Simulation summary

formula  symmetry  method  calculated Eg [eV]
GeV2O4  Fd-3m  HSE06  1.96
triclinic Li2BiIO5  P1, No. 1  r2SCAN  1.72
tetragonal BaCaB4C4  P4/mbm, No. 127  HSE06  0.00
tetragonal Sc2B  P42/mnm, No. 136  r2SCAN  0.00